| crystal | space group | system | method | remark | result |
|---|---|---|---|---|---|
| Ta$_2$NbGe$_6$ | C222 | - | PBE | - | E$_f$ -0.3 eV per atom |
| HfTaNbC$_3$ | P3m1 | - | WC | - | DOS within ~0.4 eV of E$_F$ 0.296 states/eV per atom |
| ReSSe | P$\bar{3}$m1 | - | PBEsol | - | DOS within ~0.2 eV of E$_F$ 0.544 states/eV per atom |
| NbAs | I4$_1$md | (100) slab, 3.4 Å thick | PBEsol | doubtful: the cells may differ in a second way, such as a distortion that only some of them made, so their differences needn't come from the stated change | E$_{vac}$ − E$_F$ 4.9 eV |